Computed values

| Compound | Space group | Case | Method | Remark | Result |
|---|---|---|---|---|---|
| ordered Ca<sub>2</sub>NCl<sub>0.5</sub>I<sub>0.5</sub> | R-3m | - | r²SCANh+SOC | - | calculated bandgap energy 3.14 eV |
| ordered Cd<sub>0.8</sub>Zn<sub>0.2</sub>S<sub>0.6</sub>Te<sub>0.4</sub> | R3m | - | DFT-PBEsol | - | mean atomic volume 27.1 A^3/atom |
| PtCo<sub>4</sub>Pd | P2/m | - | DFT (LDA) | - | DOS near E<sub>F</sub> (about ±0.2 eV) 0.910 states/eV per atom; near-E<sub>F</sub> spin polarization -58.56 %; largest atomic spin magnetic moment 1.751 μ_B |
| D022 VAl<sub>3</sub> | - | ε_[100] = +0.8%, uniaxial | DFT-r2SCAN | - | DOS near E<sub>F</sub> (about ±0.2 eV) 0.215 states/eV per atom; mean Fermi velocity ⟨v<sub>F</sub>⟩ 2.025 10⁵ m/s; elastic strain energy 0.591 meV per atom; uniaxial stress σ (positive in tension) 1.622 GPa |
| WVN | P2/m | - | r²SCAN+SOC | - | E<sub>f</sub> -0.54 eV/atom |
| ordered PtGeTe<sub>0.75</sub>S<sub>0.25</sub> | R3 | - | PET-MAD-S 1.6 (machine-learned potential) | - | shear modulus (VRH average) 66.73 GPa; aggregate Young's modulus Y (VRH) 169.0 GPa; maximum zone-centre phonon frequency ω<sub>max</sub> of the modelled cell 279.1 cm-1; energy of mixing ΔE<sub>mix</sub> (reference states: PtGeTe and PtGeS, both in space group P213) 36.94 meV per atom; Poisson's ratio (Voigt–Reuss–Hill average) 0.266; longitudinal wave velocity of the polycrystalline aggregate 4.514 km/s |
| In<sub>2</sub>Al<sub>5</sub>As<sub>4</sub>Sb<sub>3</sub> | R3m | - | DFT (LDA) | - | E<sub>f</sub> -0.27 eV/atom |
| monoclinic wolframite ScNbO<sub>4</sub> | - | - | DFT-r2SCAN | without LO-TO splitting | maximum zone-center phonon frequency (no LO-TO splitting) 821 cm-1 |
| Ti<sub>6</sub>SeO<sub>5</sub> | P-62m | - | LAK | doubtful: it includes the strain energy of another functional's geometry | E<sub>f</sub> -2.16 eV/atom |
| Na2CdSnTe4 | I-4 | - | DFT (LDA) | - | calculated bandgap energy 0.98 eV |
| Cd3Mg3S5Te | P3m1 | - | DFT-HSE06 | - | calculated minimum direct energy gap 1.069 eV |
| KAg2SbSe4 | I-42m | +1% biaxial strain in the (100) plane, other dimensions held | r²SCAN-L | - | elastic strain energy -4.458 meV per atom; ⟨σ<sub>∥</sub>⟩ (tension positive) 0.202 GPa |
| TiPt2S2Se4 | C2/m | on the lattice of HfPt2S2Se4 | r²SCAN+SOC | - | calculated bandgap energy 0.52 eV |
| Cu<sub>2</sub>CrBr<sub>6</sub> | R-3 | - | rVV10+SOC | - | DOS near E<sub>F</sub> (about ±0.2 eV) 0.928 states/eV per atom; largest atomic spin magnetic moment 2.880 μ_B; maximum on-site orbital magnetic moment (absolute value) 0.025 μ_B |
| LuMgPO | R-3m | - | MACE-MPA-0 (machine-learned potential) | without LO-TO splitting | maximum zone-center phonon frequency (no LO-TO splitting) 513 cm-1 |
| MoNiSn | P6<sub>3</sub>/mmc | - | DFT-HSE06 | - | calculated bandgap energy 0.00 eV |